Relaxed structures from a DFT study of Au on Ga's site in GaAl3P4 (P-43m)

They can include metastable forms and reference structures, such as a clean host or a free molecule. Learned potentials proposed many of the starting structures, and made any amorphous part.

A periodic cell (Al18AuGa5P24, charge +1, net moment 1 μB), relaxed in DD-RSH-CAM:
48
Lattice="-5.4726 -5.4726 5.4726 -5.4726 5.4726 5.4726 -5.4726 0 -10.9453" pbc="T T T"
P -9.61 -1.392 -6.805
P -6.859 1.395 -6.819
Al -8.199 -2.766 -5.509
Ga -10.937 0.036 -5.477
Ga -5.482 0 -5.469
Al -8.192 2.804 -5.463
Au -10.932 5.29 -5.478
P -9.527 -4.156 -4.075
P -12.264 -1.39 -4.148
P -6.871 -1.384 -4.117
P -9.573 1.428 -4.119
Al -5.484 -2.738 -2.753
Al -8.218 0.02 -2.762
Al -2.773 -0.044 -2.772
Al -13.56 0.057 -2.843
Al -10.922 2.815 -2.757
Al -10.961 -2.769 -2.749
P -14.894 -1.269 -1.492
P -6.836 -4.094 -1.37
P -9.56 -1.389 -1.407
P -4.133 -1.366 -1.382
P -12.268 1.4 -1.407
P -6.844 1.367 -1.381
P -9.561 4.112 -1.35
Al -8.201 -2.73 -0.001
Ga -10.912 0.006 -0.017
Ga -5.489 0.002 0.011
Al -8.199 2.725 -0.002
P -6.843 4.116 1.349
P -9.57 -4.093 1.366
P -12.269 -1.363 1.377
P -6.84 -1.392 1.406
P -9.558 1.371 1.378
P -4.138 1.398 1.399
P -1.508 -1.261 1.485
Al -5.443 -2.776 2.749
Al -10.923 -2.737 2.749
Al -5.48 2.813 2.747
Al -13.63 -0.047 2.769
Al -8.184 0.022 2.757
Al -2.842 0.063 2.838
P -6.885 -4.158 4.084
P -9.534 -1.379 4.109
P -6.829 1.429 4.114
Al -8.21 -2.761 5.505
Ga -10.921 0.002 5.464
Al -8.208 2.804 5.46
P -9.543 1.393 6.82

A periodic cell (Al18AuGa5P24, charge -1, net moment 1 μB), relaxed in HSE06 with forces of up to 0.12 eV/Å left:
48
Lattice="-5.4726 -5.4726 5.4726 -5.4726 5.4726 5.4726 -5.4726 0 -10.9453" pbc="T T T"
P -6.813 1.338 -6.861
Al -8.203 -2.719 -5.5
Ga -5.439 -0.004 -5.487
Al -8.179 2.699 -5.502
P -9.565 -4.066 -4.144
P -6.835 -1.358 -4.116
P -9.572 1.371 -4.107
P -12.371 4.041 -4.045
Al -10.961 -2.744 -2.771
Al -5.478 -2.734 -2.743
Al -13.688 -0.018 -2.725
Al -8.216 0.001 -2.743
Al -2.708 0.025 -2.69
Al -10.973 2.722 -2.742
P -6.868 -4.104 -1.389
P -14.949 -1.421 -1.383
P -9.587 -1.382 -1.388
P -4.091 -1.382 -1.362
P -12.31 1.356 -1.36
P -6.845 1.373 -1.371
P -9.564 4.087 -1.388
Al -8.213 -2.725 -0.008
Ga -10.952 -0.013 0.002
Ga -5.456 0.007 -0.014
Al -8.203 2.744 0.008
P -6.839 -1.348 1.345
P -9.558 -4.102 1.372
P -12.312 -1.393 1.366
P -9.575 1.369 1.367
P -4.103 1.371 1.359
P -6.849 4.101 1.4
Al -10.937 -2.737 2.737
Al -5.487 -2.714 2.738
Al -13.706 -0.009 2.691
Al -8.197 0.011 2.738
Al -2.732 -0.024 2.716
Al -5.432 2.748 2.762
P -6.864 -4.001 4.111
P -9.601 -1.337 4.102
P -4.112 -1.343 4.1
P -6.841 1.385 4.11
Au -5.52 5.41 5.43
Al -8.233 -2.701 5.465
Ga -10.982 0 5.482
Ga -5.476 0 5.473
Al -8.219 2.717 5.52
P -6.848 -1.348 6.832
P -9.615 1.349 6.859

A periodic cell (Al18AuGa5P24, charge -1, net moment 1 μB), relaxed in DD-RSH-CAM with forces of up to 0.18 eV/Å left:
48
Lattice="-5.4726 -5.4726 5.4726 -5.4726 5.4726 5.4726 -5.4726 0 -10.9453" pbc="T T T"
P -6.9 -1.43 -9.504
P -6.824 1.343 -6.856
Al -8.21 -2.721 -5.495
Ga -5.446 -0.004 -5.48
Al -8.196 2.702 -5.502
P -9.582 -4.055 -4.131
P -6.841 -1.365 -4.103
P -9.576 1.376 -4.095
Al -10.975 -2.739 -2.759
Al -8.223 -0.002 -2.741
Al -2.69 0.025 -2.693
Al -10.981 2.722 -2.732
P -6.877 -4.098 -1.395
P -14.946 -1.425 -1.401
P -9.589 -1.385 -1.387
P -4.077 -1.383 -1.371
P -12.325 1.355 -1.359
P -6.847 1.372 -1.378
P -9.567 4.08 -1.38
Al -8.218 -2.724 -0.007
Ga -10.961 -0.014 0.007
Ga -5.449 0.004 -0.021
Al -8.199 2.745 0.008
P -6.841 -1.35 1.343
P -9.553 -4.102 1.381
P -12.328 -1.396 1.37
P -9.57 1.371 1.366
P -4.091 1.367 1.352
P -6.843 4.094 1.398
Al -10.942 -2.734 2.734
Al -5.477 -2.711 2.722
Al -13.721 -0.012 2.694
Al -8.196 0.01 2.736
Al -2.732 -0.025 2.722
Al -10.942 2.737 2.731
Al -5.421 2.742 2.752
P -6.849 -3.991 4.105
P -4.111 -1.351 4.098
P -9.594 -1.347 4.095
P -6.84 1.389 4.099
Au -5.518 5.407 5.435
Al -8.225 -2.703 5.464
Ga -10.98 0 5.473
Ga -5.474 0.003 5.47
Al -8.205 2.721 5.517
P -6.847 -1.349 6.83
P -9.603 1.352 6.85
Al -8.216 -0.023 8.213

A periodic cell (Al18AuGa5P24, charge -1, atomic moments summing to 0.6 μB), relaxed in r2SCAN with forces of up to 0.10 eV/Å left:
48
Lattice="-5.4726 -5.4726 5.4726 -5.4726 5.4726 5.4726 -5.4726 0 -10.9453" pbc="T T T"
P -6.81 1.339 -6.873
Al -8.192 -2.717 -5.495
Ga -5.437 -0.001 -5.503
Al -8.175 2.696 -5.506
P -9.544 -4.065 -4.142
P -6.819 -1.353 -4.122
P -9.568 1.369 -4.112
Al -10.942 -2.742 -2.775
Al -8.206 0.001 -2.751
Al -10.969 2.722 -2.75
Al -5.479 -2.736 -2.741
Al -13.686 -0.017 -2.718
Al -2.722 0.028 -2.692
P -6.863 -4.105 -1.382
P -14.965 -1.419 -1.373
P -9.577 -1.371 -1.385
P -4.099 -1.382 -1.364
P -12.302 1.353 -1.359
P -6.842 1.373 -1.373
P -9.56 4.089 -1.397
Al -8.211 -2.727 -0.008
Ga -10.948 -0.014 0.003
Ga -5.463 0.005 -0.009
Al -8.201 2.745 0.004
P -9.566 -4.103 1.366
P -12.31 -1.394 1.363
P -6.847 -1.346 1.353
P -9.574 1.371 1.364
P -4.109 1.372 1.362
P -6.853 4.104 1.403
Al -10.937 -2.736 2.735
Al -5.497 -2.717 2.747
Al -13.694 -0.002 2.69
Al -8.207 0.011 2.745
Al -2.733 -0.027 2.71
Al -5.447 2.743 2.77
P -6.882 -4.009 4.107
P -4.109 -1.351 4.099
P -9.608 -1.337 4.11
P -6.851 1.38 4.119
Au -5.516 5.421 5.429
Al -8.236 -2.702 5.465
Ga -10.98 0.002 5.492
Ga -5.476 -0.007 5.472
Al -8.233 2.715 5.521
P -6.846 -1.352 6.836
P -9.618 1.348 6.87
P -6.893 4.04 6.882
